Simulation summary

r²SCAN on HSE06 geometries run on HfO2 (hafnium oxide) (#29), oxygen–hafnium divacancy (VO–VHf), charge -3, spin 1/2, on the O site with 3 Hf at a mean 2.10 Å, about C1 symmetry, nucleus: O with 4 Hf at 2.11 to 2.30 Å, 2.22 Å from the atom with the most spin (remark: the electron may be partly the host's own) finished: quadrupole coupling eQVzz/h of ¹⁷O = -1.26 MHz, net spin on the atom (in its Voronoi cell) = 0.083 electrons
DD-PBE0 on HSE06 geometries run on alpha-quartz SiO2 (#154), copper interstitial (Cu_i), charge +2, spin 1/2, about C1 symmetry, nucleus: O with 2 Si at 1.65 to 1.67 Å and 1 Cu at 2.23 Å, 2.23 Å from the atom with the most spin (remark: the sign means little, as η is near 1) finished: quadrupole coupling eQVzz/h of ¹⁷O = 4.61 MHz